| formula | space group | case | theory | remark | γ_surf [J m-2] |
|---|---|---|---|---|---|
| LaGa2Al4(1 0 0) slab | Cmmm, no. 65 | film 4.2 angstroms in thickness | TM | doubtful: it includes the strain energy of another functional's geometry | 1.17 |